Computed values

Calculations on a Sn_Zn center (site 1 of 2) in Zn3Ni2Ca (P6/mmm) (11.1% Sn doping) with PBEsol yield a density of states within about 0.4 eV of the Fermi energy of 0.518 states/eV per atom. With LDA, we obtain for a Sn_In center (site 1 of 4) in In9Y2Ca (P4/mmm) (1 of 18 replaced) a density of states within about 0.4 eV of the Fermi energy of 0.485 states/eV per atom. Calculations on Bi substituting for Cd in CdAl2SnO6 (P-3m1) (1 in 4) with r2SCAN yield an a-axis length of 3.254 Å, a lattice parameter c of 12.49 Å, a mean dopant–neighbour distance over the 6 closest atoms of 2.327 Å and a volumetric strain based on volume per atom of -2.865 %. Calculations on a Cu_Zn center in ZnZr (Pm-3m) (1 of 16 replaced) with r2SCAN yield a calculated HOMO-LUMO gap of 0.000 eV. With HSE06, we obtain for a neutral Ni_As center in NiCa6As2 (P-62m) (27-atom cell, μi = μi(pure element)) (remark: doubtful: it includes the strain energy of another functional's geometry) an E_f of 3.36 eV. With SOGGA, we obtain for the (10-10) surface of Pb2Sn2S3Se (R-3m) (6.0 Å film) (remark: doubtful: it includes the strain energy of another functional's geometry) a γ_surf of 0.43 J/m2. Calculations on a Fe_Cu center in CuRh5Sc2B2 (P4/mbm) (1 of 4 replaced) with PBEsol yield a density of states within about 0.4 eV of the Fermi energy of 0.471 states/eV per atom, a spin polarization near EF of -0.51 %, a total spin moment per cell of 4.041 μ_B and a largest atomic spin magnetic moment of 3.084 μ_B. With r2SCAN, we obtain for a neutral V_Sn center (site 2 of 2) in Sn3GaPt12 (P4/mmm) (32 atoms/cell) a density of states within about 0.4 eV of the Fermi energy of 0.540 states/eV per atom. Calculations on InGa14Al9N15P9 (P31m) with r2SCAN yield a density of states within about 0.4 eV of the Fermi energy of 0.055 states/eV per atom. With HSE06, we obtain for a neutral V_Sc center in Zn2ScLa (P4/mmm) (32 atoms/cell) a density of states within about 0.4 eV of the Fermi energy of 0.742 states/eV per atom. Calculations on the (10-11) Ir6Ta7 surface (R-3m) (t_film = 4.5 Å) with PBEsol yield a workfunction of 4.44 eV. With HSE06, we obtain for the (110) CuAg9 surface (P4/m) (t_film = 9.0 Å) a density of states within about 0.2 eV of the Fermi energy of 0.273 states/eV per atom. With PBEsol, we obtain for PdMn6Fe (Pmm2) a net magnetization of 0.01 μB per atom. With PBEsol, we obtain for Nb2WRuO8 (Cmmm) an elastic-constant Debye temperature TD of 568.9 K. With r2SCAN+SOC, we obtain for an Ag_Pd center (next to 3 Ga, 4 Pd, 3 Sc and 1 Zr) in Ga2Pd4ZrSc (P-6m2) (1 of 16 replaced) (remark: doubtful: it includes the strain energy of another functional's geometry) a substitution energy of 1.23 eV. Calculations on the (100) CuAsSe surface (Pnma) (t_film = 11.6 Å) with PBEsol yield a γ_surf of 0.41 J/m2.